DFT results

Task: estimate the DFT-r2SCAN result for a B–H defect pair (B_N–Hᵢ) in h-BN [P6₃/mmc] (at the measured lattice, charge +1, atom: B with 1 H at 1.27 Å and 3 B at 1.59 to 1.84 Å, part of the defect).
Answer: ground-state q_Bader(B) -0.39 e

Task: estimate the DFT-r2SCAN result for B on Ga's site next to Ca on Ga's site in wurtzite GaN [P63mc] (charge -1, atom: B with 3 N at 1.46 to 1.56 Å, part of the defect).
Answer: ground-state q_Bader(B) 2.18 e

Q: What does DFT-r2SCAN give for an extra B atom in amorphous ZrB2 (relaxed from the largest voids, mean over sites) (remark: a learned potential made the glass)?
A: The net Bader charge on B at the saddle point of the lowest-barrier jump is -0.73 e, the Bader volume of B at the saddle point of the lowest-barrier hop is 10.9 Å³, the on-site magnetic moment of boron at the saddle point of the lowest-activation-energy hop is 0 μB and the NN distance of B (saddle point, lowest-barrier hop) is 1.66 Å.

Task: estimate the r2SCAN on r2SCAN+rVV10 geometries result for a B atom (in B2H6; bonded to 4 H) of reacted B2H6 (rearranged) on OH-terminated m-HfO₂(001) (7.6 bridging OH nm⁻²) (coverage 0.95 per nm²) (remark: other products may be lower).
Answer: ground-state partial charge on B from Bader analysis 1.80 e, Bader charge on core-ionised B, counting the hole's positive charge -0.01 e and change in adsorbate Bader electron population from the ground state to the core-hole state (overestimates electron transfer) 0.18

Q: What does DFT-r2SCAN give for hexagonal TiB₂ [P6/mmm] (AlB2-type structure)?
A: The Bader charge of B on the site with 3 B neighbors is -0.76 e and the Ti Bader charge in its TiB_12 coordination unit is 1.52 e.